Calculated properties

[r²SCAN] Mg13Zn7Sb4O28F4 (I-42m): net magnetic moment = 0.00 μB per atom
[band alignment in G0W0 (on r²SCAN's bands)] AlGa2P3HCl (C2/m, No. 12), (001) slab: ionisation energy by G0W0 = 8.03 eV, electron affinity by G0W0 at the most stable face = 5.36 eV
[r²SCAN+rVV10] rock-salt scandium monoxide: net magnetic moment = 0.00 μB per atom
[r²SCAN] Zn3Ni8MnN3 (Pmma, No. 51): formation energy = -0.20 eV per atom